Calculated properties

m-HfO2 (011) slab in vacuum (P21/c, 8 cation layers), O → 2 F substitution, 3 per 37 Å² on each side
functional: r²SCAN+rVV10
remark: not checked against measurements
mean metal–ligand bond distance ⟨d⟩ in metal layer 1 numbered from the surface and averaged over the two faces: 2.066 angstrom
mean metal–ligand bond distance ⟨d⟩ in metal layer 2 numbered from the surface and averaged over the two faces: 2.113 angstrom
mean metal–ligand bond distance ⟨d⟩ in metal layer 3 numbered from the surface and averaged over the two faces: 2.128 angstrom
mean metal–ligand bond distance ⟨d⟩ in metal layer 4 numbered from the surface and averaged over the two faces: 2.129 angstrom

m-Hf0.5Zr0.5O2 (010) slab in vacuum (P21/c, 6 cation layers), hafnium and zirconium occupying alternate planes, 2 H2O added to each face of the 27 Å² cell
functional: r²SCAN+rVV10
remark: not checked against measurements
mean metal–ligand bond distance ⟨d⟩ in metal layer 1 numbered from the surface and averaged over the two faces: 2.135 angstrom
mean metal–ligand bond distance ⟨d⟩ in metal layer 2 numbered from the surface and averaged over the two faces: 2.137 angstrom
mean metal–ligand bond distance ⟨d⟩ in metal layer 3 numbered from the surface and averaged over the two faces: 2.135 angstrom